Computed values

## hexagonal Mg$_3$Be [P6$_3$/mmc, no. 194]
PET-OMAD-S (machine-learned potential) results
remark: doubtful: the cell and its end members may not have kept one structure
enthalpy of mixing ΔH$_{mix}$ with respect to pure P63/mmc beryllium and P63/mmc magnesium: 243.9 meV atom⁻¹